First-principles data

[LDA on r2SCAN+rVV10 geometries] a shorted capacitor of polar (Pca21) Hf0.5Zr0.5O2 (001) between VO2-ended SrVO3(001) electrodes, 8 cation planes thick, ordered alloy, cubic perovskite SrVO3 strained to fit the film, abrupt single-domain model, polarization counted from cubic fluorite (remark: the same calculation in HSE06 missed its lab check; the electrode is strained by up to 6.8%; an electrode reconstructed; sensitive to spin): p-type Schottky barrier with polarisation pointing towards the interface = 1.44 eV
[spin-polarized r2SCAN+rVV10 on geometries relaxed without spin] (001)-oriented polar orthorhombic HfO₂ (space group Pca2_1) between short-circuited (111)-oriented palladium electrodes, tFE = 8 cation layers, Pd (fcc) strained to the FE, abrupt interfaces, single domain, P referenced to Fm-3m fluorite (remark: the same calculation in HSE06 missed its lab check; the electrode is strained by up to 5.3%; an electrode reconstructed): p-type Schottky barrier with polarisation pointing towards the interface = 1.54 eV